First-principles data

r²SCAN+U run on V2FeAgO7 (space group P-1) finished: formation energy = -1.9 eV atom⁻¹
DFT-r2SCAN run on Li3PtGe2 (space group P-3m1) finished: formation energy = -0.5 eV atom⁻¹